Simulation summary

compound, method, result
"P for Si in plane 2 (site 2, with 2 Ge and 2 Si as neighbours) at a contact of amorphous Ti0.50(Si,Ge)0.50 on Si0.5Ge0.5, sample 12", HSE06+SOC, segregation energy from the bulk -0.68 eV; shift of the electron barrier -0.680 eV
"a-Ti₀.₅₀Si₀.₅₀/Si interface model 14 with As_Si in plane 4 (site 4, 4 Si in the first shell)", "HSE06 (VASP, unrelaxed, k points: 2)", segregation energy from the bulk -0.31 eV; shift of the electron barrier -0.610 eV
"Ga for Si in the film (site 1, with 2 Ti and 4 Si as neighbours) at a contact of amorphous Ti0.50Si0.50 on Si, sample 6", HSE06+SOC, segregation energy from the bulk -1.17 eV; shift of the electron barrier 0.106 eV
"boron impurity occupying silicon site 5 in plane 2, surrounded by 4 Si, at an amorphous Ti₀.₅₀Si₀.₅₀ contact on silicon (wide sample 6)", "r2SCAN (VASP, relaxed, k points: 3)", segregation energy from the bulk -0.66 eV; shift of the electron barrier 0.147 eV; volume added by the dopant -13.8 Å³